{"compound": "Sc2GaN3", "space_group": "Immm", "method": "r²SCAN", "remark": "doubtful: it includes the strain energy of another functional's geometry", "formation energy from the elements [eV atom⁻¹]": -1.49}